Calculated properties

crystal, case, method, remark, E_ads before reaction (negative = bound) [eV], E(separated products) − E(separated reactants) [eV], ΔE_rxn from separated reactants to products still adsorbed on the surface [eV], E_des of the gas-phase product [eV]
4H-SiC(11-20) with hydrogen surface termination, "reaction CH4(g) + H* → CH3* + H2(g) (exchange with a surface group; the two bonds swap partners) at a surface Si atom, 1.07 nm² cell", HSE06-D3(BJ)//r2SCAN+rVV10 with a CCSD(T) cluster correction, not checked against measurements, -0.15, 0.28, 0.22, 0.06